GaInPAs (Cm) / revPBE+D3(BJ) / volume per atom: 23.8 Å³ per atom